crystal & theory & energy per unit interface area [J m-2] \\
\hline
Si(110) contacted by Zr5Si3, with segregated La & r²SCAN & 0.33 \\
ZnO(0001) contacted by NbIr & r²SCAN & -1.34 \\
Cd2SeTe(110) contacted by Re & r²SCAN & 1.55 \\
Si(001) contacted by GdSi2, with segregated Pt & r²SCAN & 0.23 \\
BAs(001) contacted by Ta2Ni & r²SCAN & 1.26 \\
AlGaAs2(001) contacted by ScNiGa2 & r²SCAN & 0.46 \\
Re3B on AlGaN2(0001) & r²SCAN & 2.74 \\
c-BN(001) contacted by Zr2Ga & r²SCAN & 2.73 \\
AlN(000-1) contacted by HfW2 & r²SCAN & 1.86 \\
ZrPd3 on AlGaAs2(001) & r²SCAN & 1.11 \\
Ge(110) contacted by ZrVSi & r²SCAN & 0.79 \\
c-BN(001) contacted by WP2 & r²SCAN & 4.75 \\